First-principles data

According to PET-OMAD-S (machine-learned potential), ordered Ga0.5Al1.5O3 (space group #146) (uniaxial strain ε = +2% along [11-20]) has an elastic strain energy of 3.917 meV/atom and a tension-positive uniaxial stress of 7.097 GPa.

According to vdW-DF2, La2NP (space group R-3m) (-4.5% biaxial strain in the (0001) plane, other dimensions held) has an elastic strain energy of 66.26 meV/atom and a mean in-plane stress (negative in compression) of -10.48 GPa.

According to DFT-PBEsol, tetragonal hafnium oxide (uniaxial strain ε = +1% along [001]) has an elastic strain energy of 0.906 meV/atom and a tension-positive uniaxial stress of 3.047 GPa.

At the DFT-PBEsol level, ordered Hf0.5Zr0.5O2 (space group #115) ((001)-plane biaxial strain: -2%) shows an elastic strain energy of 17.34 meV/atom and a mean in-plane stress (negative in compression) of -12.63 GPa.